[r2SCAN+rVV10] P63/mmc gallium(II) sulfide (0001)/P-1 Te3SeO8 (001) interface: ideal work of separation (W_sep) = 0.19 J/m2, d_min (film–substrate) = 3.21 angstrom, dipole potential step across the interface = 0.01 eV
[r2SCAN+rVV10] Fm-3m Rh(111) on I4/mmm Ba2ZrS4(001) (remark: this method failed a lab check: work of separation): ideal work of separation (W_sep) = 1.73 J/m2
[r²SCAN] GaP/Si(001) heterojunction with Al replacing an interfacial Si atom, sheet concentration of 1.69×10¹⁴ atoms/cm²: energy change on moving the impurity from the main interface site to a substitutional site in the silicon interior = 1.04 eV, substitutional impurity energy in the seventh atomic plane of silicon, referenced to the principal interface site = 1.05 eV, E_rel (substitutional, Si atomic layer 3, main interface site = 0) = 0.98 eV, energy with respect to the main interfacial site when replacing Si in the first atomic layer of silicon = 0.00 eV
[r2SCAN+rVV10] I41/amd tungsten monoboride (112)/I4/mmm strontium orthotitanate (001) interface: d_min (film–substrate) = 1.89 angstrom, dipole potential step across the interface = 3.26 eV
[r²SCAN] lanthanum/diamond (001) contact: interfacial energy γ = 2.03 J/m2
[r2SCAN with HSE06 band edges] ScZn/gallium phosphide (001) contact (remark: this method failed its lab check): electron injection barrier = 1.00 eV, hole injection barrier = 1.23 eV
[HSE06] Si(111)/Y3Si5(0001) heterointerface with Ga atoms occupying Si sites, sheet concentration of 1.3×10¹⁴ atoms/cm² (remark: a nearly equal site gives another shift; the reference site may not be converged; an idealized interface; the same calculation in r2SCAN failed its lab check): energy of segregation from the silicon interior to the interface = -1.00 eV, bulk-to-interface segregation energy ΔE_seg (Y3Si5 bulk reference) = 0.07 eV, energy to move the dopant from the silicon interior to the Y3Si5 interior = -1.07 eV
[r2SCAN with hybrid band edges] a-Er2Ti2O7 on gallium nitride (remark: a learned potential made the glass; this method failed a lab check: barrier for electrons; 4f levels left out): conduction-band offset ΔE_c (insulator relative to the semiconductor) = 1.224 eV
[r2SCAN+rVV10] P42/mnm iridium oxide (100)/R-3m RbPrSe2 (10-14) interface: d_min (film–substrate) = 2.21 angstrom, dipole potential step across the interface = 2.40 eV
[r²SCAN] Pb3Mo on a-ZrO2 (remark: a learned potential made the glass; this method failed a lab check: effective work function on HfO₂): effective workfunction Φ_eff = 4.163 eV
[r2SCAN+rVV10] molybdenum (110)–single-layer lead iodide interface (remark: the sheet didn't stay whole): work of adhesion W_adh for rigid separation = 2.170 J/m2, sheet-to-surface distance = 2.51 angstrom, contact work function = 4.602 eV, sheet-induced vacuum level shift = 0.022 eV
[r2SCAN+rVV10] P4/nmm SrTiN2(001) on F-43m AlSb(100): dipole potential step across the interface = -2.92 eV
[r2SCAN+rVV10] Fm-3m scandium monosulfide (100)/F-43m TaRuSb (110) interface (remark: this method failed a lab check: work of separation): ideal work of separation (W_sep) = 1.70 J/m2
[HSE06+SOC] Al0.125Ga0.875N/GaN on GaN(10−10) (remark: this method failed a lab check: barrier for holes): valence band offset ΔE_v (positive if lower in the second layer) = -0.072 eV
[r2SCAN+rVV10] Fm-3m lanthanum monosulfide (100)/P63mc cadmium selenide (10-10) interface (remark: this method failed a lab check: work of separation): ideal work of separation (W_sep) = 0.86 J/m2
[HSE06+SOC] In0.4375Al0.1875Ga0.375As/In0.25Al0.75As on GaP0.375Sb0.625(001): conduction band offset ΔE_c (positive if lower in the first layer) = 0.591 eV, valence band offset ΔE_v (positive if lower in the second layer) = 0.237 eV, theoretical band gap E_g of the first layer = 0.973 eV, theoretical band gap E_g of the second layer = 1.800 eV